Simulation summary

According to a mean-field microkinetic model on optB88-vdW//rev-vdW-DF2 (worse than guessing on published processes), thermal ALD of IrSi on Si-terminated IrSi(011) (axes b < a < c) from Ir(acac)(CO)2, then SiH3CH3 (doses: 10 Pa for 2 s then 100 Pa for 10 s, with 5 s purges, acac: acetylacetonate) (remark: this model missed its lab check; growth from the precursor alone may be false; the precursor already loosens a ligand as it lands; the model has no sink for the precursor's carbon, so any that stays limits growth; saturation is unsure, as dense layers rebuild the surface; no growth of IrSi, with solid SiO2 favoured; that may be false, as this functional puts deposition too far uphill) has a net Ir GPC at 100 °C of 0.00 atoms/nm² and a net Si GPC at 100 °C of 0.00 atoms/nm².